Computed values

ordered W0.25Mo0.75S2 (space group Pmm2, #25), neutral missing molybdenum atom (site 3 of 3), 24-atom cell, μ_i = μ_i(pure element) by PET-OMat-S+D3(BJ) (machine-learned potential) → formation enthalpy 6.67 eV
Pb2SSe (space group R-3m) by SevenNet-0 (machine-learned potential) → mean atomic volume 28.6 A^3/atom
HfTi3C3N (space group R3m) by DFT-PBEsol → lattice parameter along the a axis 3.090 Å, c-axis lattice parameter 30.04 Å
(11-20) beta-cuprous chloride surface, 7.7 Å thick film by PBE+D3(BJ) (remark: doubtful: it includes the strain energy of another functional's geometry) → γ_surf 0.29 J/m2